DFT results

Within HSE06 on r2SCAN geometries, an O atom (bonded to 2 In, 1 Ga and 1 Zn; 3.41 Å from the defect) at an O vacancy holding one H (charge +1; as H on metal; the missing O was bonded to 2 In and 2 Zn; nearest metals Zn at 1.8 Å, Zn at 1.8 Å, In at 2.6 Å, In at 2.7 Å and Ga at 2.8 Å) in InGaZnO₄ quenched into the amorphous state at 270 K ps⁻¹ (remark: such values missed their lab check; a learned potential made the glass) is found to have a quadrupole coupling C_Q of ¹⁷O of -2.09 MHz.
An O atom (bonded to 4 In; 3.51 Å from the defect) at interstitial H (charge +1; as a hydroxyl; nearest metals Zn at 2.2 Å, In at 2.5 Å, In at 2.6 Å, In at 2.7 Å and In at 2.9 Å) in amorphous In-Ga-Zn oxide (In:Ga:Zn = 10:1:1) was studied in DFT-r2SCAN (remark: such values missed their lab check; a learned potential made the glass), where its quadrupole coupling C_Q of ¹⁷O equals 0.97 MHz and its field-gradient asymmetry η equals 0.72.
Within LAK on r2SCAN geometries, an O atom (bonded to 3 Ga; 2.89 Å from the defect) at an O vacancy holding two H (charge +2; as one H on metal and a hydroxyl; the missing O was bonded to 3 Ga; nearest metals Ga at 1.8 Å, Ga at 1.9 Å, Ga at 2.2 Å, Ga at 3.4 Å and Ga at 3.7 Å) in amorphous Ga-Zn oxide (Ga:Zn = 5:1) (remark: such values missed their lab check; a learned potential made the glass) is found to have a quadrupole coupling C_Q of ¹⁷O of 3.99 MHz.
An O atom (bonded to 4 In; 2.94 Å from the defect) at an O vacancy (charge +2; the missing O was bonded to 4 In; nearest metals In at 2.4 Å, In at 2.5 Å, In at 2.6 Å, In at 3.1 Å and In at 3.2 Å) in amorphous indium gallium oxide with an atomic In:Ga ratio of 3:1 was studied in LAK on r2SCAN geometries (remark: such values missed their lab check; a learned potential made the glass; includes a lasting rearrangement of the glass), where its quadrupole coupling C_Q of ¹⁷O equals 2.17 MHz.
An O atom (neighbours Zn at 1.84 Å (which has 3 O), Zn at 2.01 Å (4 O), Zn at 2.08 Å (4 O), Zn at 2.35 Å (5 O); 3.54 Å from the defect) at an O vacancy (charge +2; the missing O was bonded to 1 In and 3 Zn; nearest metals In at 2.1 Å, Zn at 2.3 Å, Zn at 2.7 Å, Zn at 3.1 Å and Zn at 3.2 Å) in amorphous indium zinc oxide with an atomic In:Zn ratio of 1:3 was studied in DFT-r2SCAN (remark: such values missed their lab check; a learned potential made the glass), where its quadrupole coupling C_Q of ¹⁷O equals 3.38 MHz and its field-gradient asymmetry η equals 0.32.
An O atom (bonded to 4 In; 3.11 Å from the defect) at an O vacancy holding one H (charge +1; as H on metal; the missing O was bonded to 4 In; nearest metals In at 2.0 Å, In at 2.5 Å, In at 2.6 Å, In at 3.0 Å and In at 3.7 Å) in amorphous In₂O₃ was studied in HSE06 on r2SCAN geometries (remark: such values missed their lab check; a learned potential made the glass; the sign means little, as η is near 1), where its quadrupole coupling C_Q of ¹⁷O equals -3.30 MHz.
An O atom (bonded to 4 Zn; 2.57 Å from the defect) at an O vacancy holding one H (charge +1; as H on metal; the missing O was bonded to 4 Zn; nearest metals Zn at 1.8 Å, Zn at 1.8 Å, Zn at 2.4 Å, Zn at 2.9 Å and Zn at 3.1 Å) in amorphous indium zinc oxide with an atomic In:Zn ratio of 1:5 was studied in HSE06 on r2SCAN geometries (remark: such values missed their lab check; a learned potential made the glass), where its quadrupole coupling C_Q of ¹⁷O equals 2.69 MHz.
An O atom (bonded to 2 Ga and 2 Zn at 1.90 to 2.19 Å) in amorphous gallium zinc oxide with an atomic Ga:Zn ratio of 2:1 (quenched sample no. 1, free of defects) was studied in DFT-r2SCAN (remark: such values missed their lab check; a learned potential made the glass), where its quadrupole coupling C_Q of ¹⁷O equals -3.72 MHz and its field-gradient asymmetry η equals 0.25.